Relaxed structures from a DFT study of Au on Hf's site in HfZrO4 (P21)

They can include metastable forms and reference structures, such as a clean host or a free molecule. Learned potentials proposed many of the starting structures, and made any amorphous part.

A periodic cell (AuHf31O128Zr32, charge -1), relaxed in r2SCAN:
192
Lattice="10.1016 -10.1551 -0.0009 -10.1016 -10.1551 0.0009 -10.097 0 -10.5312" pbc="T T T"
Hf -13.963 -15.259 -10.361
Hf -8.941 -15.182 -10.361
Hf -13.999 -10.144 -10.381
Hf -8.927 -10.12 -10.353
Hf -3.879 -10.145 -10.35
Hf -13.968 -5.058 -10.365
Au -18.858 -10.327 -10.265
Hf -8.88 -4.976 -10.311
O -7.925 -6.914 -9.87
O -7.915 -16.998 -9.825
O -12.974 -11.936 -9.832
O -7.904 -11.935 -9.837
O -2.819 -11.944 -9.829
O -12.956 -6.865 -9.838
O -2.85 -6.877 -9.821
O -7.977 -2.625 -9.843
O -5.246 -13.951 -9.344
O -10.301 -13.901 -9.326
O -15.357 -8.877 -9.326
O -5.267 -8.878 -9.339
O -10.306 -8.848 -9.335
O -10.383 -3.772 -9.265
O -5.245 -3.847 -9.313
O -15.406 -11.442 -9.167
O -0.064 -11.356 -9.164
O -10.304 -6.311 -9.154
O -5.243 -16.493 -9.134
O -10.266 -16.403 -9.133
O -10.29 -11.384 -9.132
O -5.236 -11.423 -9.129
O -0.442 -8.708 -9.107
O -5.229 -6.362 -9.12
O -7.962 -19.604 -8.633
O -12.996 -14.509 -8.606
O -7.944 -14.488 -8.605
O -2.926 -14.542 -8.591
O -2.971 -9.499 -8.559
O -13.014 -9.448 -8.614
O -7.952 -9.442 -8.6
O -8.07 -4.669 -8.42
Zr -8.987 -17.735 -8.093
Zr -13.983 -12.683 -8.075
Zr -8.921 -12.652 -8.068
Zr -3.856 -12.675 -8.066
Zr -13.969 -7.592 -8.076
Zr -8.912 -7.551 -8.086
Zr -3.855 -7.62 -8.06
Zr -8.9 -2.606 -8.023
Zr -11.289 -15.189 -7.726
Zr -6.247 -15.22 -7.742
Zr -16.313 -10.137 -7.73
Zr -11.291 -10.116 -7.741
Zr -6.234 -10.127 -7.736
Zr -1.171 -10.086 -7.714
Zr -11.292 -5.052 -7.734
Zr -6.225 -5.114 -7.704
O -7.223 -17.069 -7.199
O -12.27 -11.98 -7.193
O -7.208 -11.97 -7.188
O -2.127 -11.994 -7.216
O -7.166 -6.98 -7.185
O -12.261 -6.904 -7.202
O -2.169 -6.873 -7.172
O -7.2 -1.836 -7.222
O -4.879 -13.95 -6.68
O -9.918 -13.932 -6.661
O -14.965 -8.869 -6.672
O -9.916 -8.858 -6.7
O -4.871 -8.873 -6.652
O -4.863 -3.794 -6.658
O 0.218 -8.855 -6.6
O -9.926 -3.798 -6.625
O -9.916 -16.468 -6.47
O -4.862 -16.488 -6.475
O -14.959 -11.402 -6.482
O -9.914 -11.397 -6.471
O -4.841 -11.411 -6.471
O 0.189 -11.396 -6.467
O -9.907 -6.324 -6.468
O -4.857 -6.333 -6.443
O -7.253 -14.484 -5.964
O -2.209 -14.47 -5.967
O -12.306 -9.402 -5.974
O -2.201 -9.378 -5.961
O 2.853 -9.422 -5.996
O -7.236 -9.427 -5.949
O -7.241 -4.321 -5.935
O -2.199 -4.315 -5.95
Hf -6.236 -17.76 -5.455
Hf -11.276 -12.667 -5.435
Hf -6.216 -12.68 -5.447
Hf -1.172 -12.668 -5.436
Hf -11.269 -7.597 -5.449
Hf -6.225 -7.617 -5.416
Hf -1.17 -7.58 -5.42
Hf -6.217 -2.532 -5.433
Hf -8.93 -15.207 -5.092
Hf -3.874 -15.222 -5.105
Hf -13.981 -10.134 -5.095
Hf -8.928 -10.132 -5.111
Hf -3.883 -10.132 -5.095
Hf 1.162 -10.129 -5.093
Hf -8.934 -5.061 -5.081
Hf -3.872 -5.061 -5.08
O -2.845 -17.016 -4.575
O -7.895 -11.945 -4.566
O -2.849 -11.925 -4.573
O 2.204 -11.944 -4.58
O -7.901 -6.856 -4.576
O 2.196 -6.856 -4.578
O -2.848 -1.775 -4.559
O -2.855 -6.862 -4.548
O -5.243 -13.951 -4.079
O -0.199 -13.932 -4.054
O -10.285 -8.863 -4.129
O 4.843 -8.877 -4.081
O -5.239 -3.786 -4.055
O -0.192 -3.772 -4.054
O -5.248 -8.875 -4.05
O -0.212 -8.854 -4.039
O -5.221 -16.502 -3.885
O -0.192 -16.475 -3.861
O -10.283 -11.394 -3.869
O -5.24 -11.415 -3.877
O -0.18 -11.393 -3.863
O 4.879 -11.411 -3.863
O -0.185 -6.311 -3.862
O -5.227 -6.331 -3.842
O -2.896 -19.574 -3.354
O -2.896 -14.506 -3.351
O 2.149 -9.439 -3.353
O -7.95 -14.517 -3.333
O 2.148 -14.512 -3.329
O -7.961 -9.451 -3.333
O -2.903 -9.432 -3.338
O -2.883 -4.349 -3.333
Zr -3.863 -17.747 -2.794
Zr -3.869 -12.668 -2.804
Zr 1.18 -12.659 -2.8
Zr -8.909 -12.644 -2.808
Zr -8.936 -7.586 -2.793
Zr -3.869 -7.595 -2.777
Zr 1.18 -7.581 -2.794
Zr -3.846 -2.514 -2.785
Zr -6.229 -15.253 -2.501
Zr -1.191 -15.2 -2.451
Zr -6.253 -10.162 -2.464
Zr -11.278 -10.096 -2.481
Zr -1.187 -10.115 -2.459
Zr 3.865 -10.129 -2.475
Zr -6.238 -5.057 -2.458
Zr -1.162 -5.025 -2.44
O 2.931 -6.978 -1.982
O -2.201 -16.993 -1.907
O -7.185 -12.033 -1.904
O -2.153 -11.967 -1.931
O 2.898 -11.977 -1.931
O -7.214 -6.898 -1.914
O -2.15 -6.87 -1.918
O -2.102 -1.822 -1.919
O -10.101 -8.721 -1.551
O -4.859 -13.967 -1.414
O 0.173 -13.91 -1.394
O -4.918 -8.873 -1.398
O 5.229 -8.882 -1.412
O 0.174 -8.839 -1.393
O -4.864 -3.795 -1.406
O 0.204 -3.735 -1.375
O -4.849 -16.504 -1.208
O 0.196 -16.435 -1.192
O -4.833 -11.415 -1.229
O 0.192 -11.378 -1.2
O 5.26 -11.417 -1.201
O -9.823 -11.314 -1.21
O -4.863 -6.335 -1.187
O 0.224 -6.274 -1.194
O -2.209 -14.456 -0.688
O 2.852 -14.472 -0.697
O -7.255 -9.425 -0.702
O -2.227 -9.381 -0.707
O 2.85 -9.424 -0.705
O 7.874 -9.404 -0.686
O 2.959 -4.555 -0.711
O -2.191 -4.298 -0.689
Hf -1.156 -17.78 -0.168
Hf -6.212 -12.801 -0.196
Hf -1.182 -12.655 -0.171
Hf 3.876 -12.677 -0.17
Hf -6.258 -7.594 -0.154
Hf -1.154 -7.561 -0.168
Hf 3.866 -7.605 -0.183
Hf -1.129 -2.476 -0.164

A periodic cell (AuHf31O128Zr32, charge +1), relaxed in r2SCAN:
192
Lattice="10.1016 -10.1551 -0.0009 -10.1016 -10.1551 0.0009 -10.097 0 -10.5312" pbc="T T T"
Hf -13.952 -15.258 -10.367
Hf -8.932 -15.216 -10.358
Hf -13.984 -10.147 -10.358
Hf -8.926 -10.146 -10.36
Hf -3.88 -10.14 -10.369
Hf -13.984 -5.079 -10.363
Hf -8.925 -5.058 -10.36
Au -18.963 -10.364 -10.115
O -7.898 -1.961 -9.856
O -7.903 -17.009 -9.805
O -12.947 -11.94 -9.827
O -7.895 -11.949 -9.829
O -2.827 -11.932 -9.81
O -12.953 -6.871 -9.828
O -7.903 -6.862 -9.841
O -2.849 -6.883 -9.837
O -10.184 -19.032 -9.452
O -10.3 -13.959 -9.325
O -5.244 -13.954 -9.331
O -15.364 -8.884 -9.305
O -10.302 -8.874 -9.348
O -5.239 -8.88 -9.332
O -10.297 -3.78 -9.301
O -5.222 -3.822 -9.336
O -10.306 -16.52 -9.12
O -5.238 -16.499 -9.13
O -15.338 -11.438 -9.139
O -10.277 -11.418 -9.124
O -5.224 -11.422 -9.124
O -0.135 -11.418 -9.079
O -10.283 -6.329 -9.136
O -5.231 -6.347 -9.126
O -12.99 -14.533 -8.605
O -7.95 -14.521 -8.598
O -2.896 -14.519 -8.614
O -13.006 -9.447 -8.61
O -7.937 -9.438 -8.616
O -2.863 -9.419 -8.62
O -7.932 -4.375 -8.601
O -7.962 -19.684 -8.538
Zr -8.93 -17.739 -8.067
Zr -13.947 -12.7 -8.066
Zr -8.916 -12.68 -8.06
Zr -3.874 -12.686 -8.06
Zr -13.966 -7.6 -8.065
Zr -8.919 -7.601 -8.071
Zr -3.865 -7.594 -8.069
Zr -8.889 -2.598 -7.957
Zr -11.284 -15.219 -7.726
Zr -6.238 -15.219 -7.736
Zr -16.253 -10.167 -7.698
Zr -11.287 -10.143 -7.739
Zr -6.235 -10.14 -7.736
Zr -1.226 -10.138 -7.679
Zr -11.296 -5.073 -7.735
Zr -6.21 -5.08 -7.724
O -7.209 -17.075 -7.199
O -12.254 -11.995 -7.184
O -7.208 -11.98 -7.185
O -2.134 -11.979 -7.194
O -12.261 -6.901 -7.199
O -7.204 -6.906 -7.194
O -2.16 -6.904 -7.177
O -7.182 -1.84 -7.189
O -9.917 -13.957 -6.663
O -4.87 -13.96 -6.673
O -9.921 -8.884 -6.707
O -4.862 -8.881 -6.671
O 0.153 -8.874 -6.7
O -4.863 -3.803 -6.662
O -14.95 -8.877 -6.648
O -9.927 -3.822 -6.641
O -9.899 -16.496 -6.469
O -4.863 -16.494 -6.47
O -14.944 -11.418 -6.464
O -9.911 -11.42 -6.452
O -4.846 -11.419 -6.463
O -9.903 -6.34 -6.47
O -4.853 -6.337 -6.458
O 0.199 -11.429 -6.434
O -7.25 -14.494 -5.965
O -2.206 -14.479 -5.972
O -12.306 -9.411 -5.98
O -7.247 -9.406 -5.968
O 2.843 -9.406 -5.999
O -7.264 -4.317 -5.973
O -2.197 -4.335 -5.957
O -2.212 -9.411 -5.95
Hf -6.225 -17.763 -5.435
Hf -11.269 -12.692 -5.424
Hf -6.219 -12.694 -5.44
Hf -1.178 -12.692 -5.409
Hf -11.274 -7.61 -5.447
Hf -6.224 -7.611 -5.435
Hf -1.18 -7.6 -5.427
Hf -6.21 -2.544 -5.417
Hf -8.93 -15.223 -5.098
Hf -3.875 -15.229 -5.099
Hf -8.921 -10.154 -5.111
Hf -13.968 -10.142 -5.084
Hf -3.903 -10.139 -5.083
Hf 1.178 -10.148 -5.093
Hf -8.924 -5.087 -5.08
Hf -3.87 -5.08 -5.085
O -2.855 -17.027 -4.576
O -7.884 -11.954 -4.558
O -2.852 -11.935 -4.569
O 2.214 -11.94 -4.567
O -7.892 -6.864 -4.576
O -2.858 -6.881 -4.55
O 2.199 -6.87 -4.572
O -2.828 -1.776 -4.547
O -10.284 -8.892 -4.156
O -5.244 -13.955 -4.068
O -0.186 -13.951 -4.058
O -5.261 -8.877 -4.059
O -0.197 -8.876 -4.079
O 4.843 -8.88 -4.07
O -5.237 -3.804 -4.057
O -0.189 -3.799 -4.061
O -5.235 -16.495 -3.869
O -0.196 -16.491 -3.866
O -5.239 -11.415 -3.859
O -0.176 -11.414 -3.853
O 4.882 -11.421 -3.86
O -0.186 -6.338 -3.866
O -10.251 -11.423 -3.823
O -5.23 -6.343 -3.848
O -2.899 -19.569 -3.357
O -2.885 -14.504 -3.359
O 2.158 -9.444 -3.352
O -7.946 -14.523 -3.343
O 2.161 -14.522 -3.337
O -7.956 -9.45 -3.334
O -2.912 -9.447 -3.329
O -2.887 -4.362 -3.338
Zr -3.877 -17.747 -2.799
Zr -8.888 -12.688 -2.797
Zr -3.852 -12.679 -2.809
Zr 1.189 -12.674 -2.791
Zr -8.934 -7.601 -2.807
Zr -3.885 -7.618 -2.779
Zr 1.181 -7.603 -2.801
Zr -3.853 -2.528 -2.792
Zr -6.236 -15.233 -2.473
Zr -1.18 -15.201 -2.464
Zr -6.28 -10.175 -2.469
Zr -11.295 -10.117 -2.498
Zr -1.188 -10.14 -2.468
Zr 3.867 -10.143 -2.47
Zr -6.241 -5.078 -2.454
Zr -1.177 -5.055 -2.468
O -2.205 -16.988 -1.915
O -7.185 -12.01 -1.913
O -2.149 -11.979 -1.924
O 2.903 -11.983 -1.922
O -7.22 -6.919 -1.9
O -2.168 -6.894 -1.924
O 2.889 -6.913 -1.932
O -2.11 -1.85 -1.915
O -10.114 -8.74 -1.605
O -4.856 -13.97 -1.416
O 0.186 -13.933 -1.396
O -4.971 -8.899 -1.384
O 0.166 -8.866 -1.412
O 5.219 -8.878 -1.412
O -4.866 -3.81 -1.4
O 0.182 -3.76 -1.395
O -4.874 -16.497 -1.197
O 0.193 -16.453 -1.196
O -4.829 -11.428 -1.21
O 0.195 -11.401 -1.197
O 5.265 -11.422 -1.199
O -4.865 -6.356 -1.185
O 0.194 -6.315 -1.204
O -9.891 -11.318 -1.094
O -2.201 -14.467 -0.698
O 2.846 -14.487 -0.692
O -2.235 -9.388 -0.712
O 2.842 -9.411 -0.706
O 7.859 -9.396 -0.717
O 2.862 -4.354 -0.705
O -2.2 -4.334 -0.692
O -7.344 -9.466 -0.612
Hf -1.173 -17.774 -0.237
Hf -6.138 -12.734 -0.204
Hf -1.169 -12.679 -0.167
Hf 3.876 -12.687 -0.17
Hf -1.176 -7.598 -0.176
Hf 3.867 -7.615 -0.171
Hf -1.197 -2.546 -0.163
Hf -6.257 -7.605 -0.137

A periodic cell (AuHf31O128Zr32, charge -3), relaxed in r2SCAN:
192
Lattice="10.1016 -10.1551 -0.0009 -10.1016 -10.1551 0.0009 -10.097 0 -10.5312" pbc="T T T"
Hf -13.94 -15.268 -10.369
Hf -8.915 -15.197 -10.367
Hf -3.863 -10.168 -10.358
Hf -14.001 -10.137 -10.374
Hf -8.928 -10.139 -10.372
Hf -13.942 -5.034 -10.356
Hf -8.91 -5.069 -10.346
O -7.956 -2.308 -9.871
O -7.835 -16.91 -9.786
O -2.856 -11.979 -9.849
O -12.951 -11.943 -9.844
O -7.905 -11.926 -9.843
O -12.936 -6.861 -9.836
O -7.91 -6.924 -9.85
O -2.835 -6.897 -9.826
O -15.365 -8.848 -9.375
O -10.285 -13.916 -9.339
O -5.236 -13.941 -9.346
O -10.304 -8.878 -9.342
O -5.255 -8.883 -9.337
O -10.327 -3.851 -9.325
O -5.224 -3.832 -9.339
O -10.294 -11.4 -9.153
O -5.191 -16.46 -9.113
O -10.255 -16.424 -9.143
O -0.249 -11.51 -9.082
O -15.33 -11.431 -9.144
O -5.242 -11.418 -9.131
O -0.364 -8.757 -9.148
O -10.279 -6.361 -9.128
O -5.22 -6.361 -9.126
O -12.979 -14.522 -8.613
O -7.928 -14.461 -8.605
O -2.894 -14.533 -8.592
O -7.952 -9.456 -8.609
O -2.944 -9.507 -8.573
O -13.014 -9.439 -8.625
O -7.995 -4.515 -8.538
O -7.884 -19.446 -8.42
Zr -8.935 -17.768 -8.09
Zr -13.975 -12.684 -8.077
Zr -8.92 -12.657 -8.08
Zr -3.85 -12.67 -8.073
Zr -13.965 -7.589 -8.067
Zr -8.908 -7.602 -8.072
Zr -3.838 -7.63 -8.073
Zr -8.971 -2.549 -8.067
Zr -11.299 -10.133 -7.757
Zr -1.115 -10.13 -7.784
Zr -11.268 -15.221 -7.742
Zr -6.246 -15.218 -7.733
Zr -16.351 -10.126 -7.748
Zr -6.224 -10.134 -7.739
Zr -11.279 -5.077 -7.735
Zr -6.232 -5.088 -7.736
O -12.265 -11.979 -7.205
O -7.203 -11.97 -7.202
O -2.173 -12.007 -7.166
O -12.247 -6.921 -7.193
O -7.19 -6.937 -7.19
O -2.16 -6.891 -7.183
O -7.222 -1.825 -7.227
O -7.215 -17.007 -7.143
O -4.873 -13.952 -6.676
O -9.915 -13.949 -6.674
O -14.964 -8.869 -6.683
O -9.925 -8.883 -6.708
O -4.865 -8.875 -6.657
O -9.925 -3.815 -6.659
O -4.873 -3.801 -6.686
O 0.221 -8.872 -6.595
O -9.922 -16.486 -6.459
O -4.835 -16.492 -6.462
O -14.952 -11.422 -6.471
O -9.915 -11.417 -6.524
O -4.853 -11.407 -6.477
O 0.193 -11.411 -6.461
O -9.897 -6.35 -6.45
O -4.848 -6.339 -6.465
O -7.247 -14.484 -5.953
O -2.197 -14.5 -5.966
O -12.303 -9.415 -5.979
O -7.245 -9.408 -5.981
O -2.196 -9.398 -5.973
O -7.245 -4.347 -5.958
O -2.201 -4.327 -5.968
O 2.902 -9.44 -5.891
Hf -11.274 -12.681 -5.454
Hf -6.236 -2.522 -5.464
Hf -6.226 -17.766 -5.442
Hf -6.225 -12.682 -5.446
Hf -1.173 -12.687 -5.447
Hf -11.246 -7.622 -5.415
Hf -6.215 -7.607 -5.433
Hf -1.168 -7.618 -5.439
Hf -8.927 -15.234 -5.096
Hf -3.867 -15.229 -5.095
Hf -8.936 -10.167 -5.147
Hf -13.984 -10.142 -5.101
Hf -3.87 -10.137 -5.112
Hf 1.175 -10.133 -5.1
Hf -8.918 -5.103 -5.064
Hf -3.871 -5.068 -5.102
O -2.822 -17.021 -4.563
O -7.936 -11.998 -4.626
O -2.848 -11.939 -4.568
O 2.197 -11.947 -4.584
O -2.855 -6.878 -4.564
O 2.191 -6.895 -4.569
O -2.857 -1.796 -4.585
O -7.879 -6.904 -4.546
O -5.239 -13.952 -4.077
O -0.19 -13.966 -4.074
O -10.252 -8.897 -4.131
O 4.863 -8.868 -4.065
O -5.231 -3.776 -4.096
O -0.203 -3.799 -4.064
O -10.319 -11.422 -3.96
O -5.263 -8.872 -4.049
O -0.213 -8.876 -4.039
O -5.217 -16.497 -3.866
O -5.233 -11.401 -3.899
O -0.188 -11.416 -3.869
O 4.863 -11.403 -3.873
O -5.22 -6.318 -3.862
O -0.189 -6.341 -3.86
O -0.137 -16.525 -3.817
O -2.89 -19.597 -3.362
O -2.873 -14.511 -3.351
O 2.178 -14.468 -3.368
O -7.953 -9.58 -3.396
O -7.976 -14.601 -3.334
O 2.132 -9.454 -3.324
O -2.904 -9.442 -3.346
O -2.892 -4.371 -3.341
Zr -3.846 -17.764 -2.788
Zr -8.944 -12.673 -2.819
Zr -3.867 -12.681 -2.821
Zr 1.183 -12.671 -2.814
Zr -3.872 -7.597 -2.8
Zr 1.178 -7.6 -2.796
Zr -3.858 -2.505 -2.807
Zr -8.817 -7.706 -2.695
Zr -1.161 -15.253 -2.463
Zr -6.243 -15.231 -2.48
Zr -11.253 -10.167 -2.479
Zr -6.248 -10.182 -2.456
Zr -1.189 -10.137 -2.471
Zr 3.867 -10.128 -2.478
Zr -6.213 -4.982 -2.485
Zr -1.176 -5.055 -2.45
O -7.082 -12.229 -2.081
O 2.914 -6.953 -1.954
O -2.193 -17.008 -1.897
O -2.159 -11.981 -1.938
O 2.891 -11.97 -1.939
O -2.149 -6.913 -1.931
O -7.203 -6.677 -1.934
O -2.206 -1.83 -1.904
O -10.118 -8.775 -1.555
O -4.824 -13.983 -1.411
O 0.184 -13.946 -1.418
O -9.945 -11.482 -1.374
O -4.877 -8.884 -1.394
O 0.175 -8.879 -1.4
O 5.227 -8.877 -1.409
O -4.843 -3.764 -1.399
O 0.223 -3.831 -1.385
O -4.852 -16.507 -1.203
O 0.224 -16.486 -1.165
O -4.833 -11.418 -1.237
O 0.192 -11.408 -1.211
O 5.227 -11.396 -1.21
O -4.814 -6.3 -1.211
O 0.203 -6.349 -1.192
O -7.423 -8.885 -1.075
O -2.186 -14.48 -0.691
O 2.858 -14.419 -0.705
O -2.21 -9.41 -0.705
O 2.851 -9.418 -0.7
O 7.869 -9.426 -0.695
O 2.93 -4.492 -0.681
O -2.173 -4.336 -0.699
Hf -1.12 -17.832 -0.16
Hf -6.178 -12.778 -0.226
Hf -1.181 -12.681 -0.184
Hf 3.881 -12.663 -0.167
Hf -1.172 -7.607 -0.172
Hf 3.884 -7.612 -0.181
Hf -6.213 -7.495 -0.197
Hf -1.09 -2.472 -0.171
Au -7.913 -10.519 -0.023

A periodic cell (AuHf31O128Zr32, charge -2, atomic moments summing to 1 μB), relaxed in r2SCAN:
192
Lattice="10.1016 -10.1551 -0.0009 -10.1016 -10.1551 0.0009 -10.097 0 -10.5312" pbc="T T T"
Hf -13.96 -15.255 -10.36
Hf -8.93 -15.186 -10.359
Hf -3.872 -10.154 -10.352
Hf -13.986 -10.138 -10.383
Hf -8.92 -10.125 -10.355
Hf -13.965 -5.058 -10.36
Au -18.816 -10.308 -10.286
Hf -8.877 -4.988 -10.315
O -7.915 -6.923 -9.868
O -7.996 -2.623 -9.864
O -7.883 -16.97 -9.823
O -2.843 -11.963 -9.837
O -12.969 -11.942 -9.833
O -7.903 -11.937 -9.837
O -12.944 -6.865 -9.84
O -2.839 -6.878 -9.824
O -10.296 -13.905 -9.326
O -5.245 -13.949 -9.344
O -15.323 -8.865 -9.334
O -10.293 -8.857 -9.332
O -5.257 -8.879 -9.338
O -10.379 -3.812 -9.283
O -5.245 -3.841 -9.316
O -15.403 -11.436 -9.172
O -5.222 -16.484 -9.121
O -10.256 -16.409 -9.138
O -10.288 -11.389 -9.135
O -5.241 -11.421 -9.127
O -0.16 -11.431 -9.12
O -0.422 -8.719 -9.112
O -5.22 -6.361 -9.123
O -10.294 -6.33 -9.148
O -12.991 -14.511 -8.605
O -7.936 -14.48 -8.602
O -2.921 -14.543 -8.586
O -2.961 -9.506 -8.563
O -12.998 -9.449 -8.613
O -7.946 -9.448 -8.597
O -7.891 -19.498 -8.547
O -8.061 -4.665 -8.429
Zr -8.955 -17.74 -8.091
Zr -13.985 -12.677 -8.077
Zr -8.917 -12.653 -8.066
Zr -3.854 -12.673 -8.067
Zr -13.963 -7.593 -8.075
Zr -8.903 -7.559 -8.085
Zr -3.843 -7.624 -8.064
Zr -8.931 -2.585 -8.052
Zr -11.28 -15.197 -7.729
Zr -6.24 -15.218 -7.735
Zr -16.324 -10.125 -7.739
Zr -11.283 -10.12 -7.741
Zr -6.226 -10.126 -7.733
Zr -1.149 -10.105 -7.731
Zr -11.285 -5.059 -7.738
Zr -6.225 -5.111 -7.711
O -7.217 -17.036 -7.171
O -12.266 -11.98 -7.197
O -7.205 -11.966 -7.184
O -2.149 -11.999 -7.191
O -7.158 -6.981 -7.188
O -12.248 -6.912 -7.201
O -2.159 -6.879 -7.179
O -7.213 -1.828 -7.231
O -9.915 -13.933 -6.662
O -4.875 -13.947 -6.673
O -14.959 -8.867 -6.671
O -9.91 -8.861 -6.698
O -4.862 -8.871 -6.652
O -4.862 -3.795 -6.665
O 0.23 -8.858 -6.598
O -9.925 -3.795 -6.635
O -9.912 -16.466 -6.462
O -4.847 -16.486 -6.468
O -14.953 -11.409 -6.48
O -9.907 -11.399 -6.481
O -4.843 -11.407 -6.469
O 0.188 -11.395 -6.456
O -9.898 -6.326 -6.466
O -4.849 -6.334 -6.45
O -7.251 -14.473 -5.956
O -2.199 -14.481 -5.963
O -12.3 -9.406 -5.972
O -2.192 -9.383 -5.965
O -2.196 -4.317 -5.955
O -7.23 -9.423 -5.949
O 2.88 -9.426 -5.944
O -7.236 -4.327 -5.939
Hf -6.227 -17.759 -5.445
Hf -11.274 -12.668 -5.44
Hf -6.217 -12.673 -5.438
Hf -1.17 -12.67 -5.438
Hf -11.262 -7.601 -5.446
Hf -6.216 -7.614 -5.418
Hf -1.159 -7.59 -5.427
Hf -6.222 -2.526 -5.448
Hf -8.925 -15.207 -5.085
Hf -3.868 -15.221 -5.101
Hf -13.98 -10.137 -5.096
Hf -8.922 -10.136 -5.11
Hf -3.87 -10.135 -5.097
Hf 1.173 -10.128 -5.093
Hf -8.929 -5.06 -5.085
Hf -3.87 -5.058 -5.088
O -2.835 -17.018 -4.572
O 2.202 -11.952 -4.58
O -7.9 -11.946 -4.563
O -2.843 -11.929 -4.565
O -7.895 -6.856 -4.58
O -2.843 -6.858 -4.561
O 2.204 -6.855 -4.567
O -2.853 -1.785 -4.569
O -5.24 -13.951 -4.075
O -0.197 -13.937 -4.057
O -10.277 -8.866 -4.128
O -5.237 -8.871 -4.05
O 4.855 -8.873 -4.071
O -5.245 -3.785 -4.067
O -0.194 -3.774 -4.053
O -0.201 -8.855 -4.038
O -5.211 -16.502 -3.88
O -0.182 -16.479 -3.86
O -10.297 -11.396 -3.899
O -5.229 -11.415 -3.88
O -0.176 -11.398 -3.859
O 4.872 -11.407 -3.868
O -5.222 -6.327 -3.852
O -0.178 -6.315 -3.858
O -2.893 -19.585 -3.354
O -7.95 -14.523 -3.325
O -2.89 -14.507 -3.346
O 2.151 -14.511 -3.334
O -7.953 -9.452 -3.338
O -2.884 -9.431 -3.346
O 2.147 -9.445 -3.336
O -2.888 -4.36 -3.335
Zr -3.851 -17.754 -2.791
Zr -3.869 -12.665 -2.802
Zr 1.183 -12.663 -2.8
Zr -8.929 -12.636 -2.794
Zr -8.926 -7.595 -2.791
Zr -3.854 -7.586 -2.789
Zr 1.185 -7.583 -2.789
Zr -3.858 -2.515 -2.792
Zr -6.227 -15.25 -2.5
Zr -1.186 -15.207 -2.451
Zr -11.27 -10.122 -2.474
Zr -1.178 -10.118 -2.458
Zr 3.87 -10.127 -2.473
Zr -6.234 -5.051 -2.463
Zr -6.231 -10.138 -2.448
Zr -1.163 -5.034 -2.44
O 2.94 -6.98 -1.978
O -2.188 -16.999 -1.907
O -7.184 -12.026 -1.911
O -2.15 -11.969 -1.929
O 2.897 -11.976 -1.933
O -7.205 -6.876 -1.926
O -2.134 -6.887 -1.921
O -2.155 -1.826 -1.916
O -10.092 -8.735 -1.552
O -4.858 -13.961 -1.411
O 0.174 -13.917 -1.397
O -4.825 -8.862 -1.407
O 5.236 -8.881 -1.409
O 0.189 -8.849 -1.391
O -4.865 -3.789 -1.406
O 0.206 -3.77 -1.376
O -9.904 -11.388 -1.277
O -4.839 -16.503 -1.207
O 0.207 -16.443 -1.191
O -4.83 -11.409 -1.229
O 0.199 -11.387 -1.199
O 5.245 -11.412 -1.202
O -4.851 -6.323 -1.195
O 0.23 -6.293 -1.19
O -2.204 -14.46 -0.688
O 2.852 -14.463 -0.704
O -7.148 -9.356 -0.748
O -2.192 -9.402 -0.695
O 2.86 -9.426 -0.698
O 7.878 -9.408 -0.685
O 2.966 -4.555 -0.708
O -2.192 -4.317 -0.694
Hf -1.14 -17.792 -0.164
Hf -6.222 -12.788 -0.2
Hf -1.179 -12.659 -0.171
Hf 3.877 -12.676 -0.17
Hf -6.239 -7.595 -0.169
Hf -1.146 -7.573 -0.164
Hf 3.878 -7.606 -0.183
Hf -1.126 -2.482 -0.166
